Calculations on the first transition state in the aqueous cleavage of the Ge-Si bond of Ge(OH)3-SiH3 (a cluster model of SiGe) by NH2O⁻ (3 further explicit waters, etchant at 1 mol/L, associative path; at this point: Ge-O forms) with B3LYP-D4/C-PCM yield a Ge–Si distance to the leaving group of 2.372 Å, a magnitude of the imaginary frequency ν‡ of 40 1/cm, a forming Ge–O bond distance of 2.538 Å and an angle between the incoming and leaving groups at the reaction center of 72 deg. Calculations on a Zr atom occupying an Al lattice site complexed with an O atom occupying a N lattice site in wurtzite AlN (#186) (charge -1, spin 1/2, about Cs symmetry, nucleus: Al with 3 N at 1.93 to 1.96 Å, 2.7 Å from the atom with the most spin) with PBEsol on HSE06 geometries (remark: the isotropic part lacks core polarization) yield a ²⁷Al isotropic hyperfine coupling constant of -45.0 MHz and a ²⁷Al anisotropic hyperfine constant b (A∥ = a + 2b) of -4.14 MHz.